- equiatomic cobalt-iron (Pm-3m), under uniaxial tension along [110], all other stress components relaxed: DFT-PBEsol Co-Fe bond length (most elongated bond of this type) under a tensile strain of 0% 2.426 Å, Co-Fe bond length (most elongated bond of this type) under a tensile strain of 1% 2.438 Å, Co-Fe bond length (most elongated bond of this type) under a tensile strain of 2.5% 2.455 Å, Co-Fe bond length (most elongated bond of this type) under a tensile strain of 5% 2.486 Å, Co-Fe bond length (most elongated bond of this type) under a tensile strain of 7.5% 2.520 Å, Co-Fe bond length (most elongated bond of this type) under a tensile strain of 10% 2.555 Å